Relaxed structures from a DFT study of interstitial H near the interface of pseudomorphic In0.5Ga0.5As on InP(001)

They can include metastable forms and reference structures, such as a clean host or a free molecule. Learned potentials proposed many of the starting structures, and made any amorphous part.

A periodic cell (As56Ga24HIn72P40, charge +1), relaxed in r2SCAN:
193
Lattice="11.8138 0 0 0 11.8138 0 0 0 35.5036" pbc="T T T"
As 7.435 4.355 0.746
As 10.274 7.489 0.75
As 1.529 10.255 0.749
As 4.368 1.582 0.752
As 10.279 1.583 0.752
As 1.53 4.343 0.754
As 4.371 7.488 0.753
As 7.437 10.251 0.753
In 0 0.012 2.18
In 5.901 0.01 2.177
Ga 2.95 2.962 2.223
Ga 8.858 2.978 2.206
In 5.9 5.916 2.183
In 11.804 5.915 2.174
Ga 2.949 8.873 2.214
Ga 8.859 8.873 2.22
As 7.502 1.49 3.645
As 1.596 1.47 3.675
As 4.297 4.461 3.674
As 10.209 4.46 3.672
As 1.59 7.377 3.655
As 7.507 7.373 3.669
As 4.296 10.37 3.666
As 10.21 10.371 3.668
Ga 2.948 0.012 5.144
Ga 8.862 0.051 5.105
In 5.902 2.961 5.109
In 11.811 2.967 5.117
Ga 2.928 5.919 5.128
Ga 8.859 5.92 5.139
In 0.003 8.874 5.105
In 5.899 8.87 5.096
As 7.475 10.408 6.537
As 4.309 1.496 6.6
As 10.226 1.489 6.604
As 1.576 4.445 6.609
As 7.509 4.423 6.603
As 4.292 7.401 6.574
As 10.226 7.4 6.598
As 1.585 10.343 6.6
Ga 8.896 8.989 7.941
In 5.832 5.849 7.999
In 0.001 0.006 8.073
In 5.891 0.016 8.069
Ga 8.838 2.925 8.068
Ga 2.944 2.964 8.058
In 0.008 5.942 8.085
Ga 2.947 8.871 8.054
As 7.271 7.664 9.265
As 1.599 1.484 9.534
As 7.505 1.461 9.549
As 10.25 4.389 9.534
As 1.619 7.389 9.546
As 10.223 10.333 9.539
As 4.281 10.361 9.533
As 4.307 4.413 9.556
H 8.238 6.839 10.128
Ga 2.936 0.007 11.007
In 0.031 2.918 11.044
In 5.898 2.914 11.008
Ga 2.958 5.899 11.013
In 0.016 8.853 10.998
Ga 8.87 11.804 11.012
In 5.834 8.941 11.073
Ga 9.149 5.566 11.349
As 4.32 1.442 12.49
As 10.235 1.441 12.493
As 1.602 4.435 12.491
As 4.324 7.35 12.49
As 10.271 7.372 12.526
As 1.587 10.339 12.482
As 7.515 10.342 12.496
As 7.456 4.355 12.568
Ga 2.964 2.938 13.932
Ga 2.957 8.85 13.927
Ga 8.878 2.882 13.988
In 0.045 5.879 14.038
In 5.903 5.917 14.03
Ga 8.847 8.844 13.963
In 0.01 11.795 13.998
In 5.912 11.798 13.998
As 1.609 1.498 15.421
As 4.309 4.379 15.427
As 10.222 4.375 15.432
As 1.623 7.416 15.44
As 7.515 7.403 15.448
As 4.308 10.289 15.42
As 10.221 10.286 15.426
As 7.505 1.47 15.455
In 0.013 2.933 16.943
In 5.91 2.942 16.946
Ga 2.965 5.891 16.868
Ga 8.873 5.885 16.871
In 0.006 8.849 16.944
In 5.903 8.854 16.944
Ga 2.958 11.802 16.855
Ga 8.869 11.783 16.875
As 4.366 1.36 18.345
As 10.277 1.358 18.346
As 1.55 4.519 18.347
As 7.456 4.518 18.349
As 10.279 7.267 18.348
As 1.551 10.43 18.344
As 4.37 7.268 18.35
As 7.453 10.419 18.355
In 2.96 2.941 19.91
In 8.868 2.938 19.909
In 8.867 8.843 19.914
In 2.958 8.851 19.909
In 0.008 5.894 19.961
In 5.915 5.896 19.962
In 0.008 11.802 19.96
In 5.911 11.804 19.96
P 1.474 1.492 21.403
P 7.381 1.491 21.402
P 4.441 4.397 21.401
P 10.348 4.396 21.401
P 1.474 7.399 21.402
P 7.381 7.396 21.406
P 4.44 10.304 21.402
P 10.349 10.303 21.401
In 0.005 2.946 22.906
In 5.912 2.946 22.906
In 2.958 5.899 22.864
In 8.866 5.897 22.866
In 0.004 8.852 22.906
In 5.911 8.853 22.907
In 2.958 11.806 22.864
In 8.865 11.805 22.863
P 4.427 1.463 24.352
P 10.334 1.463 24.352
P 1.486 4.433 24.352
P 7.392 4.432 24.353
P 4.427 7.37 24.352
P 10.334 7.37 24.352
P 1.485 10.34 24.352
P 7.392 10.34 24.352
In 2.957 2.95 25.83
In 8.864 2.949 25.831
In 0.003 5.903 25.831
In 5.91 5.903 25.831
In 2.956 8.857 25.83
In 8.863 8.856 25.83
In 0.003 11.81 25.831
In 5.91 11.81 25.831
P 1.476 1.475 27.301
P 7.383 1.475 27.3
P 4.433 4.429 27.3
P 10.34 4.429 27.3
P 1.476 7.382 27.3
P 7.383 7.382 27.301
P 4.433 10.336 27.3
P 10.34 10.335 27.3
In 2.955 0 28.777
In 8.862 0 28.776
In 0.002 2.953 28.776
In 5.909 2.953 28.776
In 2.955 5.907 28.776
In 8.862 5.907 28.777
In 0.002 8.86 28.775
In 5.908 8.86 28.775
P 4.424 1.487 30.249
P 10.33 1.487 30.249
P 1.482 4.425 30.248
P 7.389 4.424 30.249
P 4.423 7.394 30.248
P 10.331 7.394 30.249
P 1.482 10.331 30.249
P 7.389 10.332 30.247
In 0 0.003 31.7
In 5.907 0.004 31.701
In 2.954 2.958 31.741
In 8.86 2.957 31.743
In 0.001 5.911 31.701
In 5.906 5.91 31.7
In 2.953 8.864 31.743
In 8.861 8.866 31.74
P 1.469 1.459 33.197
P 7.375 1.458 33.201
P 4.434 4.46 33.2
P 10.342 4.461 33.2
P 1.469 7.365 33.201
P 7.374 7.369 33.194
P 4.435 10.367 33.2
P 10.341 10.368 33.2
In 0 2.96 34.644
In 5.905 2.961 34.645
In 5.906 8.867 34.645
In 11.812 8.868 34.645
In 2.952 0.009 34.696
In 8.86 0.008 34.701
In 2.952 5.913 34.701
In 8.857 5.92 34.692

A periodic cell (As56Ga24HIn72P40, charge +1), relaxed in HSE06:
193
Lattice="11.8138 0 0 0 11.8138 0 0 0 35.5036" pbc="T T T"
As 10.289 1.545 0.727
As 4.38 1.557 0.735
As 1.538 4.329 0.733
As 7.441 4.327 0.733
As 4.381 7.459 0.731
As 10.287 7.462 0.735
As 1.535 10.236 0.734
As 7.446 10.235 0.73
Ga 2.958 2.943 2.205
Ga 8.863 2.927 2.188
In 0.007 5.895 2.163
In 5.908 5.893 2.166
Ga 2.959 8.846 2.196
Ga 8.863 8.846 2.202
In 0.008 11.803 2.168
In 5.918 11.803 2.16
As 10.225 4.413 3.633
As 4.323 10.34 3.642
As 1.606 1.445 3.661
As 7.507 1.446 3.66
As 4.316 4.434 3.663
As 7.507 7.349 3.656
As 1.608 7.35 3.653
As 10.22 10.344 3.656
In 0.006 2.943 5.101
In 5.911 2.938 5.109
Ga 2.96 5.894 5.133
Ga 8.86 5.854 5.094
In 0.009 8.848 5.086
In 5.906 8.845 5.096
Ga 2.981 11.8 5.116
Ga 8.863 11.799 5.129
As 10.251 7.31 6.53
As 4.336 1.46 6.603
As 10.217 1.482 6.597
As 1.594 4.409 6.594
As 7.492 4.416 6.598
As 4.327 7.375 6.594
As 1.613 10.317 6.566
As 7.492 10.319 6.592
Ga 8.827 8.729 7.936
In 0.077 0.053 7.993
Ga 2.963 2.942 8.055
Ga 8.884 2.98 8.065
In 0.016 5.889 8.065
In 5.907 5.899 8.069
Ga 2.961 8.849 8.051
In 5.899 11.777 8.081
As 10.455 10.056 9.264
As 7.463 1.52 9.535
As 4.311 4.425 9.534
As 10.221 4.445 9.55
As 1.621 7.359 9.533
As 7.495 7.386 9.539
As 4.293 10.331 9.546
As 1.594 1.491 9.555
H 9.48 10.878 10.11
Ga 2.949 0.007 11.017
In 0.01 2.992 11.009
In 5.872 2.99 11.046
Ga 2.971 5.9 11.012
Ga 8.851 5.915 11.016
In 5.891 8.866 11
In 0.072 8.779 11.076
Ga 8.56 0.355 11.368
As 4.308 1.473 12.498
As 1.583 4.463 12.496
As 7.481 4.464 12.5
As 4.324 7.383 12.489
As 10.21 7.379 12.503
As 7.443 10.347 12.536
As 1.578 10.368 12.497
As 10.271 1.558 12.58
Ga 2.943 2.969 13.945
Ga 2.95 8.87 13.94
In 5.859 0.027 14.047
Ga 8.842 3.027 14.003
In 5.897 5.926 14.006
In 11.809 5.922 14.005
Ga 8.874 8.876 13.975
In 0.005 11.803 14.038
As 1.593 1.525 15.442
As 7.493 1.529 15.445
As 4.303 4.413 15.434
As 1.594 7.429 15.433
As 7.495 7.432 15.439
As 10.221 4.441 15.47
As 4.287 10.307 15.455
As 10.21 10.321 15.461
Ga 2.941 0.016 16.889
Ga 8.847 0.022 16.891
Ga 2.948 5.919 16.875
Ga 8.851 5.939 16.896
In 5.894 2.974 16.955
In 11.811 2.965 16.959
In 0.004 8.866 16.956
In 5.901 8.872 16.956
As 4.36 1.394 18.367
As 10.268 1.395 18.369
As 1.538 4.541 18.365
As 7.44 4.543 18.366
As 4.36 7.296 18.364
As 10.271 7.308 18.376
As 1.533 10.446 18.371
As 7.439 10.447 18.368
In 2.947 2.966 19.93
In 8.853 2.968 19.93
In 2.95 8.87 19.929
In 8.854 8.877 19.934
In 5.899 0.013 19.977
In 11.806 0.011 19.978
In 5.899 5.918 19.976
In 11.81 5.916 19.976
P 1.466 1.508 21.416
P 7.373 1.508 21.416
P 4.432 4.417 21.417
P 10.34 4.418 21.417
P 1.467 7.414 21.417
P 7.373 7.415 21.416
P 4.433 10.324 21.416
P 10.339 10.327 21.421
In 2.949 0.007 22.877
In 8.855 0.01 22.879
In 5.902 2.961 22.915
In 11.809 2.961 22.915
In 2.949 5.914 22.878
In 8.856 5.915 22.876
In 5.903 8.868 22.915
In 11.81 8.867 22.915
P 4.422 1.474 24.359
P 10.33 1.475 24.361
P 1.48 4.442 24.36
P 7.387 4.443 24.359
P 4.423 7.381 24.36
P 10.329 7.381 24.36
P 1.48 10.349 24.36
P 7.386 10.35 24.36
In 5.904 0.004 25.835
In 11.811 0.003 25.835
In 2.951 2.957 25.834
In 8.857 2.957 25.834
In 5.904 5.91 25.834
In 11.811 5.91 25.834
In 2.951 8.864 25.834
In 8.858 8.864 25.834
P 1.475 1.477 27.301
P 7.382 1.477 27.301
P 4.431 4.431 27.301
P 10.338 4.431 27.301
P 1.475 7.384 27.301
P 7.382 7.384 27.301
P 4.431 10.338 27.301
P 10.338 10.338 27.301
In 2.953 -0.001 28.773
In 8.859 -0.001 28.773
In 5.906 2.953 28.773
In 11.813 2.953 28.772
In 2.952 5.906 28.773
In 8.859 5.906 28.772
In -0.001 8.859 28.772
In 5.906 8.86 28.772
P 4.426 1.48 30.242
P 10.333 1.481 30.243
P 1.483 4.42 30.242
P 7.39 4.419 30.242
P 4.426 7.388 30.243
P 10.334 7.386 30.241
P 1.484 10.326 30.242
P 7.39 10.326 30.242
In 2.954 2.948 31.729
In 8.861 2.949 31.73
In 0 5.902 31.693
In 5.908 5.902 31.692
In 2.954 8.856 31.73
In 8.861 8.853 31.728
In 0.002 11.809 31.691
In 5.907 11.809 31.693
P 1.474 1.447 33.186
P 7.38 1.447 33.186
P 4.439 4.444 33.184
P 10.346 4.444 33.187
P 1.473 7.355 33.186
P 7.381 7.354 33.186
P 10.348 10.348 33.181
P 4.439 10.352 33.187
In 0.003 2.945 34.63
In 5.908 2.945 34.629
In 0.002 8.852 34.63
In 5.91 8.851 34.63
In 2.956 5.897 34.676
In 8.862 5.897 34.68
In 2.956 11.806 34.68
In 8.864 11.8 34.671

A periodic cell (As56Ga24HIn72P40, charge +1), relaxed in HSE06:
193
Lattice="11.8138 0 0 0 11.8138 0 0 0 35.5036" pbc="T T T"
As 4.368 1.567 0.738
As 10.274 1.566 0.735
As 1.525 4.34 0.737
As 7.429 4.34 0.735
As 4.366 7.472 0.736
As 10.277 7.47 0.737
As 1.518 10.249 0.73
As 7.431 10.248 0.736
In 5.901 0.001 2.169
In 11.806 0.002 2.167
Ga 2.945 2.954 2.207
Ga 8.851 2.953 2.202
In 5.896 5.904 2.168
In 11.806 5.903 2.171
Ga 2.936 8.86 2.195
Ga 8.852 8.857 2.201
As 4.287 10.358 3.644
As 1.585 1.461 3.661
As 7.497 1.462 3.661
As 4.3 4.449 3.663
As 10.209 4.442 3.66
As 1.588 7.365 3.66
As 7.495 7.363 3.655
As 10.209 10.354 3.656
Ga 2.947 0.005 5.128
Ga 8.855 -0.001 5.125
In 5.898 2.955 5.106
In 11.802 2.95 5.111
Ga 2.941 5.906 5.136
Ga 8.848 5.899 5.125
In 5.872 8.851 5.075
In 11.802 8.859 5.098
As 4.307 1.484 6.593
As 10.225 1.464 6.609
As 1.569 4.432 6.6
As 7.488 4.425 6.595
As 4.321 7.378 6.596
As 10.215 7.385 6.586
As 1.591 10.318 6.588
As 7.437 10.347 6.554
Ga 8.753 8.821 7.971
Ga 2.985 8.879 8.049
In 0.067 0.026 8.052
In 5.889 0.012 8.065
Ga 2.945 2.959 8.053
Ga 8.854 2.954 8.053
In 5.905 5.899 8.069
In 11.778 5.894 8.066
As 9.999 10.494 9.37
As 7.457 1.52 9.532
As 4.323 4.412 9.534
As 10.221 4.407 9.543
As 1.649 7.332 9.493
As 7.486 7.386 9.544
As 4.329 10.331 9.546
As 1.603 1.495 9.562
H 10.634 9.508 10.345
Ga 2.995 0.019 10.993
Ga 8.766 0.082 11.044
In 0.002 2.959 11.036
In 5.9 2.977 11.041
Ga 2.991 5.87 11.011
Ga 8.863 5.892 10.983
In 5.906 8.857 11.033
In 0.375 8.553 11.357
As 4.334 1.469 12.501
As 10.225 1.471 12.49
As 1.589 4.445 12.494
As 7.5 4.461 12.492
As 10.215 7.341 12.518
As 4.325 7.367 12.494
As 7.485 10.351 12.495
As 1.659 10.419 12.56
Ga 2.957 2.955 13.943
Ga 8.86 2.962 13.94
In 5.913 0.006 14.009
In 11.787 0.018 14.023
In 0.007 5.874 14.037
In 5.912 5.911 14.003
Ga 3.005 8.863 13.987
Ga 8.869 8.888 13.957
As 1.601 1.512 15.434
As 7.51 1.515 15.435
As 4.316 4.4 15.431
As 1.605 7.417 15.437
As 7.515 7.42 15.428
As 10.212 4.385 15.452
As 4.339 10.315 15.464
As 10.223 10.308 15.453
Ga 2.955 0.005 16.882
Ga 8.861 0.011 16.882
In 5.91 2.958 16.945
Ga 2.963 5.906 16.876
Ga 8.864 5.913 16.878
In 0.01 2.95 16.958
In 0.012 8.857 16.955
In 5.931 8.857 16.962
As 4.371 1.386 18.361
As 10.278 1.382 18.367
As 1.548 4.531 18.363
As 7.45 4.531 18.36
As 4.374 7.288 18.361
As 10.278 7.289 18.363
As 1.545 10.436 18.365
As 7.459 10.44 18.37
In 2.958 2.956 19.927
In 8.862 2.958 19.925
In 2.96 8.861 19.925
In 8.868 8.863 19.93
In 0.003 0 19.975
In 5.908 0.004 19.972
In 0.004 5.908 19.972
In 5.91 5.907 19.973
P 1.474 1.501 21.413
P 7.38 1.502 21.413
P 4.44 4.411 21.415
P 10.346 4.411 21.413
P 1.474 7.407 21.412
P 7.38 7.407 21.413
P 4.439 10.318 21.413
P 10.348 10.317 21.418
In 2.955 0.001 22.874
In 8.861 0.003 22.875
In 0.002 2.955 22.912
In 5.909 2.955 22.913
In 2.955 5.908 22.875
In 8.862 5.909 22.875
In 0.004 8.86 22.914
In 5.909 8.862 22.912
P 4.426 1.471 24.358
P 10.332 1.472 24.358
P 1.483 4.439 24.358
P 7.39 4.439 24.358
P 4.426 7.378 24.358
P 10.333 7.378 24.358
P 1.484 10.346 24.359
P 7.39 10.346 24.358
In 0 0.001 25.833
In 5.907 0.001 25.834
In 2.953 2.954 25.833
In 8.86 2.954 25.833
In 0 5.907 25.834
In 5.907 5.908 25.833
In 2.954 8.861 25.833
In 8.86 8.861 25.832
P 1.474 1.478 27.3
P 7.381 1.478 27.3
P 4.43 4.431 27.3
P 10.337 4.431 27.301
P 1.474 7.385 27.301
P 7.381 7.385 27.3
P 4.43 10.338 27.301
P 10.337 10.338 27.301
In 2.951 0 28.773
In 8.858 0 28.773
In 5.904 2.954 28.772
In 11.811 2.953 28.772
In 2.951 5.907 28.773
In 8.858 5.907 28.773
In 5.904 8.86 28.772
In 11.811 8.861 28.772
P 4.422 1.485 30.243
P 10.329 1.484 30.244
P 1.478 4.424 30.243
P 7.385 4.424 30.243
P 4.422 7.392 30.243
P 10.328 7.391 30.243
P 1.478 10.331 30.243
P 7.385 10.331 30.242
In 5.902 0 31.694
In 11.809 0 31.694
In 2.949 2.953 31.73
In 8.856 2.953 31.731
In 5.902 5.907 31.694
In 11.809 5.906 31.693
In 2.949 8.86 31.731
In 8.854 8.86 31.73
P 1.466 1.456 33.188
P 7.372 1.455 33.188
P 4.43 4.452 33.187
P 10.337 4.452 33.188
P 1.465 7.362 33.187
P 7.372 7.363 33.188
P 4.431 10.359 33.188
P 10.335 10.359 33.186
In 5.899 2.952 34.632
In 11.807 2.953 34.633
In 5.899 8.86 34.633
In 11.804 8.858 34.629
In 2.948 0.001 34.681
In 8.853 -0.001 34.68
In 2.946 5.906 34.68
In 8.853 5.906 34.681

A periodic cell (As56Ga24HIn72P40, net moment 1 μB), relaxed in HSE06:
193
Lattice="11.8138 0 0 0 11.8138 0 0 0 35.5036" pbc="T T T"
As 10.297 1.534 0.723
As 4.389 1.553 0.736
As 1.546 4.326 0.729
As 7.446 4.324 0.734
As 4.387 7.453 0.727
As 10.297 7.456 0.737
As 1.543 10.233 0.736
As 7.461 10.231 0.725
Ga 2.964 2.941 2.21
Ga 8.87 2.914 2.189
In 0.016 5.887 2.173
In 5.913 5.89 2.174
Ga 2.97 8.839 2.202
Ga 8.873 8.842 2.21
In 0.014 11.796 2.18
In 5.937 11.801 2.16
As 10.236 4.39 3.624
As 4.35 10.33 3.63
As 1.614 1.444 3.66
As 7.516 1.443 3.665
As 4.323 4.428 3.664
As 1.615 7.346 3.655
As 7.515 7.346 3.652
As 10.229 10.337 3.665
In 0.008 2.928 5.12
In 5.916 2.934 5.125
Ga 8.87 5.835 5.08
Ga 2.966 5.889 5.142
In 0.018 8.84 5.109
In 5.924 8.844 5.112
Ga 3.009 11.796 5.1
Ga 8.872 11.795 5.145
As 10.249 7.284 6.513
As 1.655 10.316 6.537
As 4.338 1.453 6.604
As 10.226 1.468 6.616
As 1.595 4.407 6.598
As 7.501 4.417 6.594
As 4.341 7.369 6.596
As 7.503 10.319 6.606
Ga 8.862 8.725 7.94
In 0.098 0.006 7.984
Ga 2.961 2.935 8.065
Ga 8.862 2.964 8.083
In 0.014 5.891 8.075
In 5.918 5.893 8.082
Ga 2.977 8.851 8.055
In 5.923 11.803 8.103
As 10.541 9.973 9.199
As 4.314 4.418 9.539
As 1.644 7.345 9.528
As 7.502 7.393 9.541
As 1.582 1.483 9.554
As 7.455 1.542 9.562
As 10.223 4.436 9.553
As 4.312 10.332 9.55
H 9.635 11.011 10.189
Ga 2.951 0.007 11.014
In 5.88 2.988 11.046
In 11.807 2.97 11.036
Ga 2.981 5.894 11.006
Ga 8.855 5.918 11.016
In 0.087 8.765 11.049
In 5.917 8.882 11.029
Ga 8.716 0.224 11.226
As 4.305 1.478 12.501
As 1.581 4.465 12.493
As 7.478 4.474 12.506
As 4.32 7.392 12.488
As 10.21 7.392 12.499
As 1.565 10.373 12.492
As 10.227 1.577 12.599
As 7.438 10.38 12.554
Ga 2.937 2.972 13.941
Ga 2.943 8.883 13.935
In 5.858 0.025 14.042
In 11.797 0.02 14.012
Ga 8.846 3.044 14.007
In 5.895 5.94 14.001
In 11.801 5.927 13.996
Ga 8.847 8.895 13.956
As 1.586 1.527 15.443
As 7.487 1.538 15.446
As 4.3 4.42 15.433
As 1.589 7.434 15.43
As 7.494 7.44 15.444
As 10.206 10.329 15.45
As 10.212 4.463 15.485
As 4.271 10.323 15.462
Ga 2.928 0.022 16.89
Ga 8.845 0.029 16.877
In 5.892 2.979 16.949
In 11.805 2.975 16.948
Ga 2.945 5.926 16.868
Ga 8.85 5.957 16.903
In 5.893 8.883 16.943
In 11.81 8.878 16.942
As 4.355 1.402 18.369
As 10.264 1.402 18.368
As 1.534 4.547 18.366
As 7.436 4.55 18.37
As 4.357 7.304 18.363
As 10.27 7.325 18.384
As 1.523 10.45 18.377
As 7.435 10.454 18.365
In 2.944 2.973 19.926
In 8.85 2.974 19.923
In 2.945 8.875 19.923
In 8.849 8.89 19.932
In 5.896 0.02 19.969
In 11.798 0.018 19.975
In 5.895 5.925 19.971
In 11.808 5.924 19.971
P 1.463 1.513 21.418
P 7.371 1.513 21.417
P 4.43 4.424 21.421
P 10.338 4.423 21.417
P 1.466 7.419 21.42
P 7.37 7.421 21.418
P 4.431 10.329 21.416
P 10.335 10.335 21.428
In 2.947 0.012 22.872
In 8.851 0.017 22.878
In 5.901 2.966 22.911
In 11.807 2.966 22.912
In 2.947 5.92 22.876
In 8.854 5.92 22.871
In 5.9 8.873 22.912
In 11.808 8.873 22.912
P 4.422 1.477 24.36
P 10.329 1.48 24.363
P 1.479 4.446 24.362
P 7.387 4.447 24.36
P 4.423 7.385 24.362
P 10.329 7.385 24.361
P 1.48 10.353 24.361
P 7.385 10.353 24.362
In 5.904 0.007 25.834
In 11.811 0.007 25.833
In 2.951 2.96 25.832
In 8.857 2.961 25.833
In 5.905 5.913 25.833
In 11.811 5.913 25.833
In 2.951 8.867 25.833
In 8.858 8.867 25.832
P 1.477 1.479 27.302
P 7.383 1.479 27.302
P 4.433 4.433 27.302
P 10.34 4.433 27.302
P 1.477 7.386 27.301
P 7.383 7.386 27.301
P 4.433 10.339 27.301
P 10.34 10.339 27.302
In 2.955 0 28.773
In 8.861 0 28.774
In 0.001 2.954 28.773
In 5.908 2.954 28.773
In 2.954 5.907 28.774
In 8.861 5.907 28.773
In 0.001 8.86 28.773
In 5.908 8.861 28.773
P 4.43 1.479 30.241
P 10.337 1.48 30.243
P 1.486 4.419 30.243
P 7.394 4.419 30.242
P 4.43 7.387 30.243
P 10.337 7.385 30.24
P 1.489 10.325 30.241
P 7.393 10.326 30.243
In 2.958 2.946 31.731
In 8.865 2.948 31.733
In 0.004 5.901 31.696
In 5.913 5.902 31.695
In 2.959 8.855 31.734
In 8.865 8.851 31.73
In 0.008 11.808 31.693
In 5.911 11.808 31.695
P 1.48 1.445 33.186
P 7.385 1.446 33.184
P 4.444 4.441 33.181
P 10.351 4.442 33.188
P 1.478 7.353 33.184
P 7.388 7.351 33.186
P 4.444 10.35 33.188
P 10.356 10.342 33.177
In 0.008 2.941 34.636
In 5.913 2.943 34.633
In 0.009 8.848 34.638
In 5.916 8.848 34.635
In 2.961 5.894 34.677
In 8.868 5.894 34.688
In 2.962 11.803 34.687
In 8.874 11.795 34.669

A periodic cell (As56Ga24HIn72P40, charge -1), relaxed in HSE06:
193
Lattice="11.8138 0 0 0 11.8138 0 0 0 35.5036" pbc="T T T"
As 10.279 1.549 0.746
As 4.372 1.553 0.748
As 1.528 4.331 0.746
As 7.433 4.329 0.75
As 4.372 7.457 0.747
As 10.281 7.459 0.748
As 7.438 10.241 0.742
As 1.527 10.235 0.75
Ga 2.949 2.942 2.229
Ga 8.857 2.938 2.227
In 0 5.895 2.198
In 5.901 5.894 2.2
Ga 2.951 8.844 2.23
Ga 8.86 8.854 2.224
In 5.907 11.803 2.193
In 11.809 11.8 2.2
As 1.593 1.45 3.672
As 7.499 1.449 3.675
As 4.303 4.432 3.678
As 10.217 4.428 3.667
As 1.594 7.355 3.679
As 7.499 7.367 3.663
As 4.314 10.337 3.667
As 10.217 10.335 3.68
In 5.908 2.946 5.142
In 11.806 2.934 5.142
Ga 8.859 5.903 5.133
In 5.904 8.848 5.142
Ga 2.956 11.798 5.147
Ga 2.947 5.891 5.169
In 0.01 8.855 5.152
Ga 8.86 11.803 5.159
As 4.317 1.461 6.602
As 10.22 1.46 6.609
As 1.58 4.41 6.621
As 7.49 4.452 6.586
As 4.319 7.368 6.618
As 10.231 7.354 6.596
As 1.604 10.336 6.611
As 7.493 10.318 6.616
Ga 2.955 2.93 8.089
Ga 8.838 2.962 8.06
In 5.905 5.895 8.104
In 11.805 5.889 8.108
Ga 8.846 8.801 8.069
Ga 2.958 8.854 8.087
In 5.878 11.775 8.089
In 11.803 11.796 8.11
As 7.403 1.549 9.482
As 10.25 10.222 9.5
H 10.366 1.368 9.631
As 1.606 1.464 9.56
As 4.306 4.417 9.559
As 10.211 4.411 9.56
As 1.591 7.377 9.557
As 7.473 7.381 9.573
As 4.33 10.29 9.584
Ga 9.328 0.467 10.536
In 11.799 2.923 11.045
Ga 2.962 5.911 11.021
Ga 8.861 5.903 11.01
Ga 2.97 11.804 11.012
In 5.873 2.951 11.064
In 11.805 8.819 11.055
In 5.984 8.915 11.124
As 7.654 10.462 12.386
As 4.332 1.421 12.525
As 1.598 4.438 12.484
As 7.488 4.436 12.501
As 4.336 7.377 12.487
As 10.206 7.352 12.52
As 1.58 10.34 12.49
As 10.246 1.496 12.596
Ga 2.953 2.936 13.928
Ga 2.954 8.849 13.932
Ga 8.779 8.887 13.892
In 5.976 11.712 13.933
Ga 8.835 2.955 13.979
In 5.899 5.902 13.992
In 11.812 5.884 13.983
In 11.808 11.776 14.017
As 1.596 1.491 15.436
As 7.475 1.478 15.437
As 4.305 4.385 15.433
As 1.589 7.4 15.429
As 7.501 7.401 15.436
As 4.313 10.303 15.422
As 10.193 10.271 15.435
As 10.212 4.401 15.452
In 5.896 2.933 16.93
In 11.807 2.936 16.93
Ga 2.946 5.894 16.858
Ga 8.853 5.904 16.872
In 5.896 8.845 16.92
In 11.803 8.845 16.927
Ga 2.958 11.801 16.858
Ga 8.858 11.802 16.855
As 4.359 1.367 18.368
As 10.268 1.366 18.362
As 1.534 4.511 18.359
As 7.439 4.509 18.36
As 4.36 7.274 18.359
As 10.27 7.278 18.371
As 1.537 10.417 18.354
As 7.439 10.418 18.355
In 2.945 2.941 19.914
In 8.854 2.939 19.911
In 2.947 8.847 19.909
In 8.851 8.852 19.912
In 5.901 5.892 19.955
In 11.809 5.891 19.959
In 5.904 11.797 19.956
In 11.811 11.798 19.954
P 1.464 1.483 21.416
P 7.372 1.483 21.415
P 4.43 4.396 21.416
P 10.337 4.394 21.416
P 1.466 7.391 21.415
P 7.371 7.391 21.414
P 4.43 10.301 21.414
P 10.338 10.304 21.415
In 5.902 2.939 22.903
In 11.807 2.939 22.905
In 2.948 5.894 22.867
In 8.854 5.894 22.865
In 5.901 8.846 22.904
In 11.808 8.847 22.903
In 2.949 11.8 22.865
In 8.856 11.801 22.867
P 4.42 1.456 24.361
P 10.326 1.456 24.363
P 1.477 4.423 24.361
P 7.384 4.424 24.361
P 4.42 7.363 24.362
P 10.326 7.363 24.361
P 1.477 10.33 24.361
P 7.384 10.33 24.36
In 2.949 2.94 25.831
In 8.855 2.941 25.832
In 5.902 5.893 25.832
In 11.809 5.894 25.832
In 2.948 8.847 25.832
In 8.855 8.847 25.831
In 5.902 11.8 25.832
In 11.809 11.8 25.833
P 1.471 1.463 27.305
P 7.377 1.463 27.305
P 4.426 4.417 27.305
P 10.334 4.417 27.305
P 1.47 7.37 27.305
P 7.378 7.37 27.305
P 4.427 10.324 27.305
P 10.333 10.323 27.306
In 5.902 2.94 28.779
In 11.809 2.94 28.778
In 2.949 5.894 28.779
In 8.856 5.894 28.779
In 5.903 8.847 28.778
In 11.809 8.847 28.779
In 2.949 11.801 28.779
In 8.856 11.8 28.779
P 4.42 1.47 30.25
P 10.328 1.471 30.249
P 1.477 4.41 30.25
P 7.385 4.41 30.249
P 4.421 7.377 30.249
P 10.328 7.377 30.25
P 1.478 10.317 30.249
P 7.384 10.316 30.25
In 2.949 2.94 31.744
In 8.857 2.942 31.743
In 5.904 5.894 31.707
In 11.809 5.893 31.708
In 2.95 8.848 31.744
In 8.856 8.847 31.744
In 5.902 11.801 31.707
In 11.811 11.801 31.706
P 1.467 1.442 33.197
P 7.374 1.444 33.194
P 4.433 4.438 33.195
P 10.338 4.438 33.197
P 1.467 7.35 33.195
P 7.374 7.349 33.197
P 4.432 10.345 33.197
P 10.341 10.344 33.194
In 5.903 2.941 34.653
In 11.81 2.94 34.654
In 2.95 5.894 34.699
In 8.856 5.894 34.703
In 5.904 8.848 34.654
In 11.811 8.848 34.653
In 2.949 11.8 34.703
In 8.859 11.803 34.695
